Within optB88-vdW//rev-vdW-DF2, the reaction HCOOH* + Cl* → HCOO* + HCl* on Ru(0001) (remark: not checked against measurements) is found to have a ΔE of reaction with adsorbates at infinite separation of 0.86 eV.

Within RPBE//rev-vdW-DF2, the reaction Al(CH3)F2* → Al(CH3)F* + F* on Mo(110) (remark: this method puts whole depositions too far uphill) is found to have a ΔE of reaction with adsorbates at infinite separation of 0.53 eV.